DFT results

HSE06 run on Au4Al2Sn3BiSb2 [I-42m], on the lattice of Au4In2Sn3BiSb2 finished: computed band gap = 0.00 eV